{"formula": "(101) surface of α-cristobalite SiO2 with 4.9 Q³ silanols/nm²", "case": "band of the bend of OH bonded to Si (the lower in wavenumber of 2 such; one mode per cell) at the reacting site after the step O-SiH3* + H2O → O-SiH2(OH)* + H2 (earlier: SiH3(NiPr2) binds at O-H and loses NiPr2 as HNiPr2), 1.6 nm² cell", "xc": "PBEsol", "remark": "not checked against measurements; the product may have lower forms", "surface-normal component of the infrared intensity per cell [km/mol]": 14}
{"formula": "H-saturated Si(100)-2×1 (two H per dimer, one on each Si)", "case": "band of the C-C stretch of CH bonded to two C and Ru (mixed with the skeletal bend at Ru bonded to five C and three Si; the lower in wavenumber of 2 such; one mode per cell) at the reacting site after the step Si-H* + RuCp2 → Si-Ru(C5H5)* + CpH, 1.2 nm² cell", "xc": "PBEsol", "remark": "not checked against measurements; the product may have lower forms", "surface-normal component of the infrared intensity per cell [km/mol]": 3.6}